crystal & symmetry & system & method & remark & result \\
\hline
zinc-blende GeSi (110) & F$\bar{4}$3m, No. 216 & 6.0 Å slab, dangling bonds saturated with H & r2SCAN meta-GGA & - & ionization potential (IP) 4.88 eV \\
α-MgNa$_2$Pb (10$\bar{1}$0) & - & film thickness 17.8 Å & WC & doubtful: it includes the strain energy of another functional's geometry & γ$_{surf}$ 0.66 J/m2 \\
Fe2Pt3Pd3 & P4mm & - & DFT (PBE) & - & cell length a 3.897 Å; lattice constant c 7.797 Å \\
yttrium scandium nitride YSc$_2$N$_3$ & P4/mmm, No. 123 & Se atom occupying a N lattice site (next to 6 Sc), doped with 16.7% selenium & vdW-DF-C09 & - & computed occupied-unoccupied gap 0.000 eV \\
Cl$_6$SiZn & R$\bar{3}$, No. 148 & neutral Si-on-Zn antisite defect, 32-atom simulation cell & r2SCAN meta-GGA & - & mean radial displacement of the defect's first coordination shell (positive outward) 0.081 Å; largest displacement magnitude among host-lattice atoms 0.091 Å \\
gallium aluminum oxide GaAlO$_3$ & R$\bar{3}$, No. 148 & Sn atom occupying a Ga lattice site, on 1 of 8 sublattice sites & DFT (PBEsol) & - & cell length a 4.937 Å; lattice constant c 13.37 Å; average of the 6 shortest interatomic distances from the doping site 2.172 Å; per-atom volume change ΔV/V$_0$ 2.934 % \\
intermetallic FeNi (11$\bar{2}$0) & R$\bar{3}$m, No. 166 & film thickness 6.3 Å & DFT (PBE) & - & net spin moment 1.72 μB per atom \\
Ge$_2$O$_8$SiSn & P$\bar{1}$, No. 2 & - & RPBE & - & CBM effective mass 0.19 mₑ \\
magnesium zinc oxide Mg$_2$ZnO$_3$ & Immm, No. 71 & - & HSE06@PBE & - & computed band gap 4.77 eV \\
C$_5$Si$_4$Sn & R3m, No. 160 & - & DFT (PBE) & doubtful: it includes the strain energy of another functional's geometry & E$_f$ 0.08 eV per atom \\
HgZnSe2 & P63mc & (10-10) surface, 7.2 Å film & DFT (PBEsol) & - & conduction band minimum below the vacuum level 4.64 eV \\
cobalt nickel silicide Co$_3$NiSi$_2$ & P2$_1$/m, No. 11 & (010)-oriented surface, film thickness 7.3 Å & revPBE & doubtful: it includes the strain energy of another functional's geometry & γ$_{surf}$ 2.23 J/m2 \\
BaF$_2$I$_2$Sr (010) & P2$_1$/m, No. 11 & film thickness 6.8 Å & DFT (PBEsol) & - & conduction band minimum below the vacuum level 1.56 eV \\
scandium indium carbide ScIn$_3$C$_3$ & P$\bar{6}$m2, No. 187 & - & PET-OMat-S (machine-learned potential) & without LO-TO splitting & ω$_{max}$(Γ) 508 cm⁻¹ \\
yttrium scandium indium nitride YScInN$_3$ & P3m1, No. 156 & (11$\bar{2}$0)-oriented surface, film thickness 8.4 Å & SevenNet-l3i5 (machine-learned potential) & - & γ$_{surf}$ 1.81 J/m2 \\
In$_2$SeTe & - & atomically thin sheet & DFT (PBE) & doubtful & ionization potential (IP) 5.44 eV \\